According to r²SCAN, As₂Fe₂K in I4/mmm has a ΔHf of -0.40 eV/atom.

At the r2SCAN+rVV10 level, SnSb2Te4 in P2/m shows a ΔHf of -0.14 eV/atom. As measured, SnSb2Te4 (R-3m) has a formation enthalpy of -143.6 kJ/mol (298 K, EMF measurements).

According to r2SCAN+rVV10, ilmenite KO₃Sb has a ΔHf of -1.83 eV/atom.

At the r2SCAN+U level, Mo₂O₁₁P₂ in Fmm2 shows a ΔHf of -2.13 eV/atom.

According to r²SCAN, CoFe₂Rh in P4/mmm has a ΔHf of -0.21 eV/atom.

At the r2SCAN+rVV10 level, ordered HgTe₀.₈Se₀.₂ in R3m shows a ΔHf of -0.17 eV/atom.

According to r²SCAN, CoRu₃Sb₉Te₃ in R-3 has a ΔHf of -0.26 eV/atom.

According to r²SCAN, Ba₃Ga₄Zn₂ in Cmmm has a ΔHf of -0.43 eV/atom.

At the r²SCAN level, La₂Nb₂O₁₂SrW in C2/c shows a ΔHf of -3.24 eV/atom.

At the r²SCAN level, LaO₆Ta₂ in Pnma shows a ΔHf of -3.29 eV/atom.

According to r2SCAN+rVV10, NaSb₄Tl in C2 has a ΔHf of -0.10 eV/atom.

According to HSE06, Ga₂O₅Pb in Cmcm has a ΔHf of -1.42 eV/atom.

At the r²SCAN level, FNNb in P4/mmm shows a ΔHf of -2.06 eV/atom.

At the r²SCAN level, BPb₃Th₅ in P6₃/mcm shows a ΔHf of -0.49 eV/atom.

At the r²SCAN level, Ba8MnGe in P4/nmm shows a ΔHf of -0.16 eV/atom.

At the r²SCAN level, GeMgN₂ in Pmc2₁ shows a ΔHf of -0.70 eV/atom.

According to HSE06, B₄LuW in Pbam has a ΔHf of -0.63 eV/atom.

According to r2SCAN+U, NiO₄Pb₂ in P4₁22 has a ΔHf of -1.13 eV/atom.

According to r2SCAN+U, triclinic FeO₄V has a ΔHf of -2.07 eV/atom. Measurements on it find a formation enthalpy of -277.72 kcal/mol (298 K).

According to r²SCAN, Fe₃Mn₂Ni₃ in R-3m has a ΔHf of -0.12 eV/atom.

According to r²SCAN, BBeGaO₄ in R-3 has a ΔHf of -2.47 eV/atom.

At the r2SCANh level, Cd₃Ga₂O₁₂Ti₃ in P1 shows a ΔHf of -2.38 eV/atom.

At the r²SCAN level, CsN₆VW₂ in I4₁/a shows a ΔHf of -0.63 eV/atom.

At the r2SCAN+rVV10 level, F₄K₂MoO₂ in Cm shows a ΔHf of -2.82 eV/atom.

At the r2SCAN+U level, paramontroseite VO2 in Pnma shows a ΔHf of -2.41 eV/atom. Experiment gives V2O4 (P21/c) a formation enthalpy of -342 kcal/mol, or -2.47 eV/atom (298 K).

According to r²SCAN, PbPd in P6₃/mmc has a ΔHf of -0.29 eV/atom.

According to r²SCAN, Ca₂NiO₄ in Pbam has a ΔHf of -2.22 eV/atom.

At the r²SCAN level, BaPbTi2O6 in R3m shows a ΔHf of -2.97 eV/atom.

According to r2SCAN+rVV10, ordered K₁.₅Na₀.₅MgSiO₄ in Pca2₁ has a ΔHf of -2.69 eV/atom.

According to r²SCAN, AlO2H in R-3m has a ΔHf of -2.46 eV/atom. As measured, AlO2H (boehmite, Cmcm) has a formation enthalpy of -996.4 kJ/mol (298.15 K).

According to r2SCAN+rVV10, Ca₂GeS₄Sr in Cm has a ΔHf of -1.91 eV/atom.

At the r²SCAN level, Cu5Te4 in Amm2 shows a ΔHf of -0.08 eV/atom.